Simulation summary

r2SCAN+rVV10 predicts that a shorted capacitor of tetragonal (P4mm) PbTiO3 (001) between VN(001) electrodes (16 cation planes thick, ending in TiO2 below and PbO above, rock-salt VN strained to fit the film, abrupt single-domain model, polarized toward the top interface) (remark: not checked against measurements; the electrode is strained by up to 5.3%) has a mid-film strain along the film normal, referenced to bulk with identical in-plane lattice constants of -0.1 %. r2SCAN+rVV10 gives a tetragonal KNbO3(001) thin film (space group P4mm) with platinum (001) top and bottom electrodes shorted together (16 cation planes thick, ending in NbO2 below and KO above, fcc Pt strained to fit the film, abrupt single-domain model, polarized toward the top interface, reached by spontaneous reversal from the opposite polarity) (remark: not checked against measurements) a mid-film strain along the film normal, referenced to bulk with identical in-plane lattice constants of 0.0 % and a mean bulk cation–anion polar displacement along the out-of-plane direction of 0.14 Å. r2SCAN+rVV10 predicts that a wurtzite Al0.67Sc0.33N(0001) thin-film capacitor with its top and bottom Pt(111) electrodes shorted together (8 cation planes thick, ordered alloy with zigzag chains of the rarer cation, fcc Pt strained to fit the film, single domain, with In in place of all the outermost cations at its top interface, polarized toward the top interface) (remark: not checked against measurements) has a mid-film strain along the film normal, referenced to bulk with identical in-plane lattice constants of 0.8 % and a mean bulk cation–anion polar displacement along the out-of-plane direction of 0.50 Å. r2SCAN+rVV10 gives a wurtzite Al0.67Sc0.33N(0001) thin-film capacitor with its top and bottom Mo(110) electrodes shorted together (8 cation planes thick, ordered alloy with zigzag chains of the rarer cation, bcc Mo strained to fit the film, single domain, with Y in place of all the outermost cations at its top interface, polarized away from the top interface) (remark: not checked against measurements) a mid-film strain along the film normal, referenced to bulk with identical in-plane lattice constants of 1.0 % and a mean bulk cation–anion polar displacement along the out-of-plane direction of 0.50 Å.